Simulation summary

RPBE gives O vacancy close to the Si(001)/Si₄O₅N₂ interface (0.8 Å into the amorphous Si4O5N2 from interface 1, total charge 0, reaction: among the atoms of Si-Si + H2, a step that breaks H-H and forms Si-H and Si-H) (remark: one path at one site in one model; not checked against measurements) a reaction energy (final less initial state) of -1.86 eV.

r2SCAN meta-GGA predicts that a dangling bond on an As atom back-bonded to one As, one Ga and one In, near the interface between Al₂O₃ and In₀.₅Ga₀.₅As(001) terminated by As (1.4 Å into the In0.5Ga0.5As from interface 2, the lower As-terminated (001) face of In0.5Ga0.5As against Al2O3, total charge 0, reaction: among the atoms of As• + HF, a step that breaks As-H and forms As-H) (remark: one path at one site in one model; the products have a lower arrangement; not checked against measurements) has a reaction energy (final less initial state) of -0.09 eV.

r2SCAN meta-GGA gives a Si dangling bond (backed by three N) near the interface of Si3N4 on the polar faces of GaN (5.1 Å into the amorphous Si3N4 from interface 2, the N face, (000-1), of GaN against Si3N4, total charge 0, reaction: Si• + HF → Si-F + H) (remark: one path at one site in one model; the start was held apart, and is no minimum; the path dips below its start; not checked against measurements) a reaction energy (final less initial state) of -0.32 eV.

HISS gives a Ga dangling bond back-bonded to three As atoms near the HfO₂/GaAs(110) interface (1.0 Å into the GaAs from interface 2, the lower (110) face of GaAs against HfO2, total charge 0, reaction: Ga• + HF → Ga-F + H) (remark: one path at one site in one model; the released atom ends up bonded, not free; not checked against measurements) a reaction energy (final less initial state) of -1.01 eV.

r2SCAN+rVV10 gives a near-interface Si dangling bond backed by three Si, HfO₂ on Si(001) (0.7 Å into the Si from interface 2, the lower (001) face of Si against HfO2, total charge 0, reaction: Si• + NH3 → Si-NH2 + H) (remark: one path at one site in one model; the released atom ends up bonded, not free; not checked against measurements) a reaction energy (final less initial state) of -0.06 eV.

r2SCAN+rVV10 gives a regular Si-Si bond near the interface of SiO2 on Si(001) (0.2 Å into the amorphous SiO2 from interface 2, total charge 0, reaction: Si-Si + H2 → Si-H + H-Si) (remark: one path at one site in one model; not checked against measurements) a reaction energy (final less initial state) of 0.27 eV.

r2SCAN meta-GGA predicts that oxygen vacancy (V_O) close to the interface between amorphous SiO₂ and amorphous InGaZnO₄ (0.8 Å into the amorphous InGaZnO4 from interface 1, total charge +2, reaction: among the atoms of H in the O vacancy + H on a nearby anion, a step that breaks In-O, Zn-O, Zn-O, O-H and Si-H and forms Ga-O, In-O, Zn-O, O-H and Si-H) (remark: one path at one site in one model; the reactants have a lower arrangement; not checked against measurements) has a reaction energy (final less initial state) of -0.61 eV.

r2SCAN meta-GGA gives a Si dangling bond (backed by two Si and one O) near the interface of Al2O3 on Si(001) (0.6 Å into the Si from interface 1, the upper (001) face of Si against Al2O3, total charge 0, reaction: Si-H → bare Si + H in a nearby bond) (remark: one path at one site in one model; the same calculation in HSE06 missed its lab check) a reaction energy (final less initial state) of 2.04 eV.